DFT results

crystal & space group & case & theory & remark & result \\
\hline
LaAgO2 & R-3m & - & MS2 & - & average electron effective mass 0.64 m0 \\
TiSiO$_{4}$ (titanium orthosilicate) & Cmmm & biaxial ε$_{∥}$ = -1.5%, (010) plane & PET-OMat-S (machine-learned potential) & - & strain energy E$_{s}$ 10.07 meV/atom; average of the two in-plane principal stresses (tension taken as positive) -11.86 GPa \\
InVC2 & P3m1 & +1% uniaxial strain along [0001] & GGA-PBEsol & doubtful & DOS near E$_{F}$ (about ±0.2 eV) 0.352 states/eV per atom \\
NbWSe$_{4}$ & P$\bar{6}$m2 & biaxial ε$_{∥}$ = -2.4%, (0001) plane & PBE+D3(BJ) & - & DOS near E$_{F}$ (about ±0.2 eV) 0.479 states/eV per atom; strain energy E$_{s}$ 16.39 meV/atom; average of the two in-plane principal stresses (tension taken as positive) -5.535 GPa \\